{"formula": "HfN (100) on top of Ba₅Sb₄ (001)", "xc": "r²SCAN+rVV10 with HSE06 band edges", "remark": "this method failed a lab check: a barrier's change between two metals on one substrate", "barrier height Φ_Bn [eV]": 0.19, "barrier height Φ_Bp [eV]": 0.52}